formula, system, functional, remark, density of states within about 0.4 eV of the Fermi level [states/eV per atom]
NbMoS3Se, "Cl substituting for S (site 1 of 3) in a sheet, 16.7% Cl", GFN1-xTB (tight binding), "doubtful: the average over energy may be far from the value at the Fermi level itself, and can even change the other way", 0.406